Simulation summary

r2SCAN run on amorphous Ga2O3, O atom (neighbours Ga at 1.81 Å (which has 4 O), Ga at 1.82 Å (4 O), Ga at 1.92 Å (3 O); 3.01 Å from the defect) at an O vacancy (charge 0; the missing O was bonded to 3 Ga; nearest metals Ga at 1.6 Å, Ga at 1.6 Å, Ga at 2.7 Å, Ga at 3.1 Å and Ga at 3.6 Å) (remark: not checked against measurements; a learned potential made the glass; with the core hole its sign may differ) finished: O 1s binding energy shift without final-state effects, relative to the O average in the defect-free film = -0.05 eV, initial-state O 1s core-level binding energy shift relative to the same atom in the defect-free structure = -0.52 eV
r2SCAN run on amorphous In-Zn-O with In:Zn = 5:1, O atom (bonded to 2 In and 2 Zn; 2.54 Å from the defect) at an O vacancy with one H 3.4 Å away (charge -1; as H on metal; the missing O was bonded to 3 In and 1 Zn; the metals nearest to the vacant site are In at 1.7 Å, In at 2.0 Å, In at 2.4 Å, In at 2.5 Å and Zn at 3.7 Å) (remark: not checked against measurements; a learned potential made the glass; the structure isn't a minimum in HSE06; it may ionize in a larger cell; metals trap two of the electrons, and in HSE06 such forms are almost never as stable as charge +1; without the cell's charged background, about 0.2 eV higher per unit of positive charge; with the core hole its sign may differ) finished: O 1s binding energy shift without final-state effects, relative to the O average in the defect-free film = 0.53 eV, initial-state O 1s core-level binding energy shift relative to the same atom in the defect-free structure = 0.04 eV
r2SCAN run on amorphous In2O3, O atom (bonded to 4 In; 2.62 Å from the defect) at an O vacancy (charge +2; the missing O was bonded to 4 In; nearest metals In at 2.5 Å, In at 2.5 Å, In at 2.5 Å, In at 2.7 Å and In at 3.5 Å) (remark: not checked against measurements; a learned potential made the glass; without the cell's charged background, about 0.2 eV higher per unit of positive charge; with the core hole its sign may differ) finished: O 1s binding energy shift without final-state effects, relative to the O average in the defect-free film = 0.32 eV, initial-state O 1s core-level binding energy shift relative to the same atom in the defect-free structure = 0.48 eV
r2SCAN run on amorphous In-Ga-O with In:Ga = 1:2, O atom (bonded to 3 In and 1 Ga; 3.76 Å from the defect) at an O vacancy (charge +2; the missing O was bonded to 1 In and 2 Ga; nearest metals In at 2.1 Å, Ga at 2.2 Å, Ga at 2.4 Å, Ga at 3.0 Å and Ga at 3.7 Å) (remark: not checked against measurements; a learned potential made the glass; includes a lasting rearrangement of the glass; without the cell's charged background, about 0.2 eV higher per unit of positive charge; with the core hole its sign may differ) finished: O 1s binding energy shift without final-state effects, relative to the O average in the defect-free film = -0.39 eV, initial-state O 1s core-level binding energy shift relative to the same atom in the defect-free structure = -0.12 eV
r2SCAN run on amorphous In-Ga-O with In:Ga = 2:1, O atom (bonded to 3 In; 3.23 Å from the defect) at interstitial H (charge +1; as a hydroxyl; nearest metals In at 2.5 Å, In at 2.6 Å, In at 2.8 Å, Ga at 2.8 Å and In at 3.1 Å) (remark: not checked against measurements; a learned potential made the glass; without the cell's charged background, about 0.2 eV higher per unit of positive charge; with the core hole its sign may differ) finished: O 1s binding energy shift without final-state effects, relative to the O average in the defect-free film = -0.28 eV, initial-state O 1s core-level binding energy shift relative to the same atom in the defect-free structure = 0.08 eV
r2SCAN run on amorphous Ga-Zn-O with Ga:Zn = 5:1, O atom (bonded to 3 Ga; 3.82 Å from the defect) at interstitial H (charge -1; as H on metal; nearest metals Ga at 1.7 Å, Ga at 1.8 Å, Ga at 2.8 Å, Ga at 3.0 Å and Ga at 3.6 Å) (remark: not checked against measurements; a learned potential made the glass; usually not the lowest form at this charge; includes a lasting rearrangement of the glass; without the cell's charged background, about 0.2 eV higher per unit of positive charge; with the core hole its sign may differ) finished: O 1s binding energy shift without final-state effects, relative to the O average in the defect-free film = 0.70 eV, initial-state O 1s core-level binding energy shift relative to the same atom in the defect-free structure = -0.01 eV
r2SCAN run on amorphous In-Ga-O with In:Ga = 1:1, O atom (bonded to 2 In and 1 Ga; 3.09 Å from the defect) at an O vacancy (charge 0; the missing O was bonded to 3 In and 1 Ga; nearest metals Ga at 1.6 Å, In at 2.1 Å, In at 2.6 Å, In at 2.6 Å and Ga at 3.6 Å) (remark: not checked against measurements; a learned potential made the glass; with the core hole its sign may differ) finished: O 1s binding energy shift without final-state effects, relative to the O average in the defect-free film = -0.49 eV, initial-state O 1s core-level binding energy shift relative to the same atom in the defect-free structure = -0.13 eV
r2SCAN run on amorphous In-Zn-O with In:Zn = 1:1, O atom (bonded to 1 In and 3 Zn; 3.37 Å from the defect) at an O vacancy with one H 4.1 Å away (charge -1; as H on metal; the missing O was bonded to 2 In and 2 Zn; the metals nearest to the vacant site are Zn at 1.6 Å, In at 1.8 Å, In at 2.5 Å, In at 3.1 Å and Zn at 3.3 Å) (remark: not checked against measurements; a learned potential made the glass; metals trap two of the electrons, and in HSE06 such forms are almost never as stable as charge +1; without the cell's charged background, about 0.2 eV higher per unit of positive charge; with the core hole its sign may differ) finished: O 1s binding energy shift without final-state effects, relative to the O average in the defect-free film = 0.39 eV, initial-state O 1s core-level binding energy shift relative to the same atom in the defect-free structure = 0.12 eV
r2SCAN run on amorphous In-Zn-O with In:Zn = 2:1, O atom (bonded to 1 In and 2 Zn; 3.54 Å from the defect) at interstitial H (charge -1; as a hydroxyl; nearest metals In at 2.2 Å, In at 2.5 Å, Zn at 2.5 Å, In at 2.9 Å and Zn at 3.2 Å) (remark: not checked against measurements; a learned potential made the glass; it may ionize in a larger cell; metals trap two of the electrons, and in HSE06 such forms are almost never as stable as charge +1; without the cell's charged background, about 0.2 eV higher per unit of positive charge; with the core hole its sign may differ) finished: O 1s binding energy shift without final-state effects, relative to the O average in the defect-free film = -0.73 eV, initial-state O 1s core-level binding energy shift relative to the same atom in the defect-free structure = 0.08 eV
r2SCAN run on amorphous mixed oxide of indium, gallium and zinc in the atomic proportions 3:2:1, O atom (bonded to 2 In and 1 Ga; to 3 In and 1 Ga without the defect; 3.05 Å from the defect) at an O vacancy (charge +2; the missing O was bonded to 3 In; nearest metals In at 2.0 Å, In at 2.3 Å, In at 2.4 Å, Ga at 3.1 Å and Ga at 3.4 Å) (remark: not checked against measurements; a learned potential made the glass; without the cell's charged background, about 0.2 eV higher per unit of positive charge; with the core hole its sign may differ) finished: O 1s binding energy shift without final-state effects, relative to the O average in the defect-free film = 0.62 eV, initial-state O 1s core-level binding energy shift relative to the same atom in the defect-free structure = 0.31 eV
r2SCAN run on amorphous In-Ga-Zn oxide (In:Ga:Zn = 10:1:1), O atom (bonded to 4 In; 3.71 Å from the defect) at interstitial H (charge +1; as a hydroxyl; nearest metals In at 2.7 Å, In at 2.7 Å, In at 2.9 Å, Zn at 3.1 Å and In at 3.1 Å) (remark: not checked against measurements; a learned potential made the glass; without the cell's charged background, about 0.2 eV higher per unit of positive charge; with the core hole its sign may differ) finished: O 1s binding energy shift without final-state effects, relative to the O average in the defect-free film = 0.19 eV, initial-state O 1s core-level binding energy shift relative to the same atom in the defect-free structure = 0.01 eV
r2SCAN run on amorphous In-Ga-Zn oxide (In:Ga:Zn = 1:2:1), O atom (bonded to 1 In, 1 Ga and 2 Zn; 2.95 Å from the defect) at an O vacancy holding one H (charge -1; as H on metal; the missing O was bonded to 2 In and 1 Ga; nearest metals Zn at 1.6 Å, Ga at 1.7 Å, In at 2.3 Å, In at 2.5 Å and In at 3.7 Å) (remark: not checked against measurements; a learned potential made the glass; metals trap two of the electrons, and in HSE06 such forms are almost never as stable as charge +1; without the cell's charged background, about 0.2 eV higher per unit of positive charge; with the core hole its sign may differ) finished: O 1s binding energy shift without final-state effects, relative to the O average in the defect-free film = 0.02 eV, initial-state O 1s core-level binding energy shift relative to the same atom in the defect-free structure = -0.17 eV